DFT results

PBEsol+DMFT gives Fe3PdC [Pm-3m, no. 221] a largest lasting moment of a d shell in the paramagnet of 1.857 μB, a largest instantaneous moment of a d shell of 2.389 μB and a mass enhancement of the quasiparticles of 3.982.

PBEsol+DMFT gives WRu [Pm-3m, no. 221] a largest lasting moment of a d shell in the paramagnet of 0.370 μB, a largest instantaneous moment of a d shell of 1.564 μB and a mass enhancement of the quasiparticles of 1.284.